## La₄O₄Se₃ (100) surface in #38, outermost layer a half-occupied layer of LaOSe, subsurface LaO, from the bulk band edges
HSE06 results
valence band maximum below the vacuum level: 4.91 eV

## ordered Ba₀.₅Sr₀.₂₅Ca₀.₂₅Se (20-1) surface in #10, outermost layer a half-occupied layer of Ba, subsurface Se, from the bulk band edges
HSE06 results
valence band maximum below the vacuum level: 4.13 eV

## Ag₂GeSeS₂ (100) surface in #36, outermost layer Ag, subsurface S, from the bulk band edges
HSE06 results
valence band maximum below the vacuum level: 6.07 eV

## La₃NiAlS₇ (11-20) surface in #173, outermost layer a half-occupied layer of S, subsurface a half-occupied layer of Ni₂Al₂S₂, a half-occupied layer of S and La, from the bulk band edges
HSE06 results
valence band maximum below the vacuum level: 6.22 eV

## potassium plumbite (010) surface in #2, outermost layer Pb, subsurface K, from the bulk band edges
HSE06 results
valence band maximum below the vacuum level: 3.95 eV

## SrNiRuO₆ (021) surface in #5, outermost layer O, subsurface 2 O, from the bulk band edges
r2SCAN+U results
valence band maximum below the vacuum level: 6.54 eV

## Cu₂HgSiSe₂S₂ (001) surface in #5, outermost layer a half-occupied layer of Hg, subsurface Se, from the bulk band edges
HSE06 results
valence band maximum below the vacuum level: 5.42 eV

## RuPSe (100) surface in #14, outermost layer Se, subsurface Ru, from the bulk band edges
HSE06 results
valence band maximum below the vacuum level: 5.53 eV